DFT results

r2SCAN+D3(BJ) gives Nb₃TaC₂Se₄ [Cm] an avg. distance from Nb to its 3 NNs of 2.246 Å and an avg. distance from Ta to its 3 NNs of 2.221 Å.